{"compound": "Cu2LaO2Se2Y", "space_group": "P4mm, No. 99", "method": "DFT (r2SCAN)", "E_form [eV/atom]": -2.19}
{"compound": "AlLa2Rh3", "space_group": "R-3m, No. 166", "method": "DFT (r2SCAN)", "bulk modulus [GPa]": 117}
{"compound": "Cs2Hf2O6Pb", "space_group": "I4/mmm, No. 139", "method": "DFT (r2SCAN)", "E_form [eV/atom]": -2.66}
{"compound": "Ce3Ni3Sb4", "space_group": "I-43d", "system": "(110) surface", "method": "DFT (r2SCAN)", "r2SCAN E_ads(CH4, molecular) [eV]": -0.28}